DFT results

Q: What does r2SCAN meta-GGA give for the point defect Zn_Ti in TiZrSe4 in P2/m (1 of 4 replaced)?
A: The density of states within about 0.4 eV of the Fermi level is 0.353 states/eV per atom.

Q: What does HSEsol give for the (10-10) surface of Mg4NiAu2 in R-3m (6.4 Å film)?
A: The calculated band gap is 0.00 eV.